According to r2SCAN, ZrNi4 [C2/m] has a free-carrier plasma frequency of 2.91 eV, a Fermi-surface rms average of vF of 2.14 ×10⁵ m/s, a ρ0λ product of 14.4 ×10⁻¹⁶ Ω m², a smallest intraband plasma frequency of 2.74 eV, a highest plasma frequency ωp in any direction of 3.05 eV and a best-axis ρλ of 13.7 ×10⁻¹⁶ Ω m².
At the r2SCAN level, half-Heusler MgAuSn shows a free-carrier plasma frequency of 6.90 eV, a Fermi-surface rms average of vF of 11.0 ×10⁵ m/s and a ρ0λ product of 11.9 ×10⁻¹⁶ Ω m².